Calculations on 1T-SnS2 monolayer, free-standing, with adjacent upper-face and lower-face S vacancies at minimum separation and one V atom with RPBE on r2SCAN+rVV10 geometries (remark: not checked against measurements; may not be converged; assumes that the spin changes freely; a lower state that displaces an atom of the sheet isn't counted) yield a through-plane migration barrier across the sheet from the deepest site of 1.26 eV. Calculations on one Sb atom on a substrate-free GaS single layer with an isolated S vacancy in the uppermost S plane with r2SCAN+rVV10 (remark: not checked against measurements; may not be converged) yield a through-plane migration barrier across the sheet from the deepest site of 4.12 eV. With rev-vdW-DF2 on r2SCAN+rVV10 geometries, we obtain for one Zr atom on a substrate-free GaS single layer with an isolated S vacancy in the uppermost S plane (remark: not checked against measurements; may not be converged; leaving the opening costs more; a lower state that displaces an atom of the sheet isn't counted) a through-plane migration barrier across the sheet from the deepest site of 1.23 eV. Calculations on Cd (single atom) / free-standing pristine 1L 1T-SnS2 with r2SCAN+rVV10 (remark: not checked against measurements; a lower state that displaces an atom of the sheet isn't counted) yield a through-plane migration barrier across the sheet from the deepest site of 2.30 eV. With RPBE on r2SCAN+rVV10 geometries, we obtain for Sc single atom on free-standing 1L h-BN with a four-atom vacancy cluster (one N plus three neighbours) terminated by 6 H, one per rim atom (remark: not checked against measurements; a lower state that displaces an atom of the sheet isn't counted) a through-plane migration barrier across the sheet from the deepest site of 0.82 eV. Calculations on one Sc atom on substrate-free monolayer 1H-MoTe2 with one vacant Mo site with HSE06+rVV10 on r2SCAN+rVV10 geometries (remark: not checked against measurements; leaving the opening costs more) yield a through-plane migration barrier across the sheet from the deepest site of 4.55 eV. With r2SCAN+rVV10 on rev-vdW-DF2 geometries, we obtain for single Na atom on freestanding 1H-TaS2 monolayer with an S divacancy formed by removing the top and bottom S atoms of one column (remark: not checked against measurements; noisy, as this method makes the sheet falsely magnetic) a through-plane migration barrier across the sheet from the deepest site of 3.43 eV. Calculations on 1T-HfS2 monolayer, free-standing, with adjacent upper-face and lower-face S vacancies at minimum separation and one Zn atom with rev-vdW-DF2 on r2SCAN+rVV10 geometries (remark: not checked against measurements) yield a through-plane migration barrier across the sheet from the deepest site of 1.01 eV.